{"compound": "Sn solutes at the coherent Σ3 (112) twin, tilt axis [1-10], in bcc Mo", "system": "on Mo sites, solute coverage 1.37 atoms/nm²", "method": "DFT-r2SCAN", "d_min(Sn-Mo) [Å]": 2.80, "QTAIM (Bader) atomic charge of the Sn solute [e]": -0.24, "Δδn (normal expansion, relative to clean GB) [Å]": 0.04}